Simulation summary

crystal; space group; system; functional; remark; ionization potential [eV]
bismuth selenide bromide; P6_3mc, #186; two-dimensional structure, 1 layer; r2SCAN-L; doubtful; 6.59
zinc carbodiimide; I-42d, #122; (110) slab, 12.4 Å film; r2SCAN; -; 6.31
SrPbSe2 (strontium lead selenide); P4/mmm, #123; (110) slab, 12.3 Å film; BLYP; -; 3.87
cadmium dibromide; R-3m, #166; two-dimensional structure, 3 layers; HSE06+D3; -; 8.09